Compound; Space group; Case; Theory; Theoretical VBM–CBM gap [eV]
monoclinic Al2GaInP4(010); Cm; 6.0 Å film; PBEsol; 0.5